{"formula": "bare NiSi(010), in the setting Pnma, whose b is the shortest axis", "case": "surface Ni atom (bonded to 5 Si, and to Se of the adsorbate; level with the adsorbate-free surface's top heavy atom) beside reacted H2Se (split into Se (on Ni and Si) and 2 × H (on Si)), coverage 0.89 per nm²", "xc": "PBEsol ΔSCF on r2SCAN+rVV10 geometries", "remark": "its lab check passed, but had no case like this; the thin slab distorts; the surface is metastable, as it has a lower form; its calibration, in a metal, may not carry over; other products may be lower", "core-level Ni 2p3/2 binding energy (from the Fermi level, calibrated to one measured line) [eV]": 853.02}